DFT results

monoclinic zirconium oxide, Ge–Si complex (Ge_Zr–Si_Zr), charge +1, spin 1/2, about C1 symmetry, nucleus: O with 3 Zr at 2.03 to 2.21 Å, 2.79 Å from the atom with the most spin by r2SCAN on HSE06 geometries → ¹⁷O CQ -0.47 MHz, spin-up minus spin-down electron count in the atom's Voronoi cell 0.032 electrons
N-Ga2Al dangling bond near the polar Al0.25Ga0.75N/Si3N4 interfaces, 0.8 Å into the Al0.25Ga0.75N from interface 2, the N face, (000-1), of Al0.25Ga0.75N against Si3N4, total charge 0, reaction: N-H + H′2 → N-H′ + HH′ by HISS + transition-state theory with a kT/h prefactor (remark: one path at one site in one model; more than one step, with one saddle converged; not checked against measurements) → log₁₀ of the forward reaction rate (s⁻¹) including zero-point energy at 125 °C -12.8, log₁₀ of the forward reaction rate (s⁻¹) including zero-point energy at 400 °C -2.1, decadic logarithm of the ZPVE-corrected rate constant of the reverse reaction in s⁻¹ at 125 °C -12.8, decadic logarithm of the ZPVE-corrected rate constant of the reverse reaction in s⁻¹ at 400 °C -2.1
Al(C2H5)3* dissociation to Al(C2H5)2* and C2H5* on the Al-terminated Al3Ti(110) surface at a precoverage of 17.9 Ti nm⁻², periodic surface cell of 1.4 square nanometres by RPBE//rev-vdW-DF2 (remark: the program warned about an electronic state; no saddle, and the path may rise further) → barrier along the proposed path, relative to the gas-phase reactant -1.78 eV
Si(100)-(2×1) with F-saturated dimers (1 F on each dimer Si), recoil ejection of Si from the surface, Si launched straight out along the surface normal, E_recoil = 13.61 eV, 4×Si-Si bonds, 2.71 Å under the highest atom, A = 1.18 nm², T = 0 K, one run by r2SCAN molecular dynamics → normal translational energy En of Si at time 5.68 fs 12.02 eV, normal translational energy En of Si at time 11.96 fs 9.08 eV, normal translational energy En of Si at time 17.87 fs 7.23 eV, normal translational energy En of Si at time 25.79 fs 5.42 eV, normal translational energy En of Si at time 34.72 fs 4.29 eV, normal translational energy En of Si at time 44.52 fs 3.59 eV
monoclinic HfO2 (-111) surface after fluorination (18.3 × 10¹⁴ F atoms/cm²), surface Hf atom (bonded to 4 F and 4 O; 2.2 Å below the adsorbate-free surface's top heavy atom) beside intact adsorbed MoF6, adsorption density 0.76 nm⁻² by r2SCAN ΔSCF on r2SCAN+rVV10 geometries (remark: its lab check passed, but had no case like this; the surface is metastable, as it has a lower form; its calibration, in a metal, may not carry over; a bond of the surface opens; less sure for a transition metal in a compound) → Hf 4f7/2 core-level binding energy (CLBE, from the surface's pre-adsorption vacuum level, aligned to one measured peak) 24.82 eV
the aqueous cleavage of the Si-O bond of Si(OH)2-O in the ring Si(OH)2O(SiH2O)3 (a cluster model of SiO2) by OH⁻ with N(CH3)4⁺, 3 further explicit waters, etchant at 1 mol/L, its parts already together, associative path by LC-ωPBE-D3(BJ)/SMD//B3LYP-D4 (remark: this method missed its lab check) → effective activation Gibbs energy at 25 °C (maximum rise above the lowest preceding minimum, reactants included) 57.2 kJ/mol, log10 of the per-bond transition state theory rate in s⁻¹ at 25 °C with 1 M preformed etchant complex 2.8
Si-O scission by HF with HCl (aqueous, SiO2 modeled as the cluster Si(OSiH3)3-OSiH3), explicit solvation by 3 extra waters, 1 molar etchant in preassociated form, associative channel by ωB97M-V/SMD//B3LYP-D4 (remark: this method missed its lab check) → relative electronic energy of the product complex (separated reactants set to zero) -50.7 kJ/mol
Al0.67Sc0.33N:Zn,O (rock salt, Zn cation fraction 8.33%, O anion fraction 8.33%), unstressed, disorder represented by a single Al28Sc16Zn4N44O4 quasirandom cell by DFT-PBEsol (remark: not checked against measurements) → a lattice parameter 4.232 Å
amorphous InGaZnO4 (cooled at 3 K/ps), Ga atom (bonded to 4 O; 2.62 Å from the defect) at interstitial H (charge +1; as a hydroxyl; nearest metals Zn at 2.3 Å, Zn at 2.4 Å, Zn at 2.5 Å, Ga at 2.6 Å and In at 2.9 Å) by DFT-r2SCAN (remark: such values missed their lab check; a learned potential made the glass; includes a lasting rearrangement of the glass; the sign means little, as η is near 1) → ⁷¹Ga QCC (C_Q) -19.7 MHz, quadrupole asymmetry parameter η 0.92
interstitial H near the Si(001)/HfSiO4 interface, 0.2 Å inside amorphous HfSiO4 from interface 1 between HfSiO4 and the upper (001) surface of Si, coordinated by 1 Si (q = +1) or 1 Si (q = -1) by DFT-HSE06 (remark: one site in one model; its rebonding leaves an atom further out short of a bond) → net spin magnetic moment in charge state 0 1 Bohr magnetons, shortest bond length of the H atom, to Si, charge state 0 1.485 Å, atomic charge of H in the intrinsic atomic orbital basis, charge state 0 -0.07 e, maximum on-site spin moment from Hirshfeld partitioning, on Si, charge state 0 0.50 Bohr magnetons
Nb2N (P-31m), O trapped at a vacancy of Nb, O next to 5 Nb and 2 N by r2SCAN+rVV10 on rescaled r2SCAN geometries (remark: not checked against measurements) → interstitial O–vacancy binding energy without zero-point correction (positive = attractive) 1.17 eV, O–vacancy binding energy (relative to interstitial O, positive for attraction, with r2SCAN ZPE correction) 1.17 eV
pristine (10-10) face of GaN, ordered monolayer of C6H6O (R-OH → RO* + H*, R = phenyl, H* on a surface anion), areal density 3.04 nm⁻², 1-molecule supercell by rev-vdW-DF2 (remark: this kind of calculation missed its lab check; such changes were mostly too negative) → coating-induced vacuum level shift without band bending -0.89 eV